Computed values

| compound | system | functional | remark | quadrupole coupling C_Q of ⁶⁷Zn [MHz] |
|---|---|---|---|---|
| amorphous InGaZnO4 of low density (4.75 g/cm³) | Zn atom (bonded to 4 O at 1.89 to 2.05 Å) (the higher in coupling of 2 such), defect-free, quenched sample 5 | r2SCAN with semicore states | such values missed their lab check; a learned potential made the glass | 24.5 |